Task: estimate the r2SCAN on HSE06 geometries result for Ga on Al's site next to Ge on Al's site in wurtzite AlN (P63mc) (charge 0, spin 1/2, about Cs symmetry, nucleus: N with 3 Al at 1.86 to 1.89 Å and 1 Ge at 1.99 Å, 1.99 Å from the atom with the most spin) (remark: this charge is never the stable one; in a test radical the isotropic part was over 25% off the all-electron value).
Answer: ¹⁴N Fermi contact hyperfine constant 74.6 MHz and ¹⁴N anisotropic hyperfine constant b (A∥ = a + 2b) 5.68 MHz